Simulation summary

At the PBEsol level, LiSb2 in Cmcm (+0.75% biaxial strain in the (100) plane) shows a longest Li–X distance (X = first-shell neighbor) of 3.240 Å.

According to PBEsol, Cs2LiVO4 in Cmc21 (+2% biaxial strain in the (001) plane) has a longest Li–X distance (X = first-shell neighbor) of 2.074 Å and an out-of-plane strain normal to (001) of -1.010 %.

At the r2SCAN level, LiO₃Zn₂ in C2/c ([010] axis strained uniaxially by -2.4%) shows a longest Li–X distance (X = first-shell neighbor) of 2.200 Å.

At the PBEsol level, LiNbO₃ in P2₁/c ([010] axis strained uniaxially by -3%) shows a longest Li–X distance (X = first-shell neighbor) of 2.312 Å and a mean ε_trans of 1.171 %.

According to PBEsol, Li4H4SeSO10 in P1 has a longest Li–X distance (X = first-shell neighbor) of 1.990 Å.

At the PBE level, Na5LiS6 in Amm2 (-2.25% biaxial strain in the (001) plane) shows a longest Li–X distance (X = first-shell neighbor) of 2.827 Å and an out-of-plane strain normal to (001) of 1.427 %.

According to PBEsol, ordered Rb₀.₅Li₀.₅F in C2/c ([100] axis strained uniaxially by +1%) has a longest Li–X distance (X = first-shell neighbor) of 1.880 Å and a mean ε_trans of -0.264 %.

According to PBEsol, Li5SbO5 in C2/m (+1.5% uniaxial strain along [001]) has a longest Li–X distance (X = first-shell neighbor) of 2.229 Å and a mean ε_trans of -0.224 %.

At the PBEsol level, AsLi₆NbO₈ in P2 ([010] axis strained uniaxially by +2%) shows a longest Li–X distance (X = first-shell neighbor) of 2.529 Å and a mean ε_trans of -0.467 %.

According to PBE, Li₂O₇P₂Pd in Imma has a longest Li–X distance (X = first-shell neighbor) of 2.047 Å.

According to PBEsol, GeLi₂O₃ in Cmc2₁ has a longest Li–X distance (X = first-shell neighbor) of 2.128 Å.

According to PBEsol, AgCs₄LiO₈V₂ in Cm ([100] axis strained uniaxially by +3%) has a longest Li–X distance (X = first-shell neighbor) of 2.056 Å and a mean ε_trans of -0.909 %.

According to PBE, LiMnO₂ in P2/c (pressure: 4 GPa) has a longest Li–X distance (X = first-shell neighbor) of 2.286 Å and a volumetric strain of -3.949 %.

According to PBEsol, LiCaN in Pnma (-1% biaxial strain in the (001) plane) has a longest Li–X distance (X = first-shell neighbor) of 2.138 Å and an out-of-plane strain normal to (001) of 0.753 %.

According to PBE, low-temperature AsLi₃O₄ (+1.5% equibiaxial strain in (001)) has a longest Li–X distance (X = first-shell neighbor) of 2.061 Å and an out-of-plane strain normal to (001) of -0.875 %.

At the PBE level, CoF₄Li in P2₁/c ([100] axis strained uniaxially by -1%) (remark: not the ground state) shows a longest Li–X distance (X = first-shell neighbor) of 2.110 Å and a mean ε_trans of 0.289 %.